compound & symmetry & theory & result \\
\hline
K3Co(NO2)6 & No. 202 & r²SCAN+U & average atomic basin volume of potassium from Bader analysis 19.3 Å3; average atomic basin volume of cobalt from Bader analysis 7.8 Å3; average atomic basin volume of nitrogen from Bader analysis 6.8 Å3; average atomic basin volume of oxygen from Bader analysis 14.9 Å3 \\
MgCoSn2V3(PO4)6 & No. 1 & r²SCAN+U & average atomic basin volume of magnesium from Bader analysis 5.2 Å3; average atomic basin volume of cobalt from Bader analysis 10.0 Å3; average atomic basin volume of tin from Bader analysis 23.5 Å3; average atomic basin volume of vanadium from Bader analysis 7.6 Å3; average atomic basin volume of phosphorus from Bader analysis 2.8 Å3; average atomic basin volume of oxygen from Bader analysis 15.3 Å3 \\
Ca2CePaP4 & No. 10 & r2SCAN & average atomic basin volume of calcium from Bader analysis 14.1 Å3; average atomic basin volume of cerium from Bader analysis 20.4 Å3; average atomic basin volume of protactinium from Bader analysis 20.6 Å3; average atomic basin volume of phosphorus from Bader analysis 32.1 Å3 \\
Y3Cu2Ag & No. 123 & r2SCAN & average atomic basin volume of yttrium from Bader analysis 16.9 Å3; average atomic basin volume of copper from Bader analysis 25.4 Å3; average atomic basin volume of silver from Bader analysis 29.1 Å3 \\
HgV2Te4 & C2/m & r²SCAN+rVV10 & average atomic basin volume of mercury from Bader analysis 27.5 Å3; average atomic basin volume of vanadium from Bader analysis 11.9 Å3; average atomic basin volume of tellurium from Bader analysis 34.4 Å3 \\
PdPt6Ag & No. 38 & r2SCAN & average atomic basin volume of palladium from Bader analysis 14.2 Å3; average atomic basin volume of platinum from Bader analysis 16.0 Å3; average atomic basin volume of silver from Bader analysis 13.6 Å3 \\
Rb2NiPt2Se4 & No. 69 & r²SCAN+rVV10 & average atomic basin volume of rubidium from Bader analysis 27.9 Å3; average atomic basin volume of nickel from Bader analysis 14.2 Å3; average atomic basin volume of platinum from Bader analysis 23.2 Å3; average atomic basin volume of selenium from Bader analysis 29.6 Å3 \\
Mg6CoSn2 & P-62m & r2SCAN & average atomic basin volume of magnesium from Bader analysis 7.7 Å3; average atomic basin volume of cobalt from Bader analysis 47.1 Å3; average atomic basin volume of tin from Bader analysis 47.1 Å3 \\
Hf2AlC & No. 166 & r2SCAN & average atomic basin volume of hafnium from Bader analysis 14.1 Å3; average atomic basin volume of aluminum from Bader analysis 24.3 Å3; average atomic basin volume of carbon from Bader analysis 13.6 Å3 \\
Sc2CS & No. 166 & r2SCAN & average atomic basin volume of scandium from Bader analysis 9.8 Å3; average atomic basin volume of carbon from Bader analysis 18.1 Å3; average atomic basin volume of sulfur from Bader analysis 23.4 Å3 \\
V6GaSb & Pm-3 & r2SCAN & average atomic basin volume of vanadium from Bader analysis 12.3 Å3; average atomic basin volume of gallium from Bader analysis 17.3 Å3; average atomic basin volume of antimony from Bader analysis 22.4 Å3 \\
Ca5Ga & No. 123 & r2SCAN & average atomic basin volume of calcium from Bader analysis 34.0 Å3; average atomic basin volume of gallium from Bader analysis 48.1 Å3 \\
Rb2Ag2NpS4 & No. 12 & r²SCAN+rVV10 & average atomic basin volume of rubidium from Bader analysis 27.0 Å3; average atomic basin volume of silver from Bader analysis 18.9 Å3; average atomic basin volume of neptunium from Bader analysis 19.1 Å3; average atomic basin volume of sulfur from Bader analysis 28.7 Å3 \\
Nb3Ni4As4 & No. 6 & r2SCAN & average atomic basin volume of niobium from Bader analysis 14.0 Å3; average atomic basin volume of nickel from Bader analysis 12.0 Å3; average atomic basin volume of arsenic from Bader analysis 18.5 Å3 \\
Na3PbCl6 & R-3 & r²SCAN+rVV10 & average atomic basin volume of sodium from Bader analysis 9.7 Å3; average atomic basin volume of lead from Bader analysis 20.5 Å3; average atomic basin volume of chlorine from Bader analysis 35.1 Å3 \\
Na3PaPu3Te8 & R-3m & r²SCAN+rVV10 & average atomic basin volume of sodium from Bader analysis 10.1 Å3; average atomic basin volume of protactinium from Bader analysis 23.3 Å3; average atomic basin volume of plutonium from Bader analysis 23.3 Å3; average atomic basin volume of tellurium from Bader analysis 48.6 Å3 \\